crystal & space group & system & theory & computed minimum direct band gap [eV] & strain-induced change in total energy [meV atom⁻¹] & uniaxial stress (tension positive) [GPa] \\
\hline
Sr3Al2As3P & C2, monoclinic & uniaxial [100] strain of +2.4%, laterally clamped & HSE06 & 1.857 & 4.147 & 2.004 \\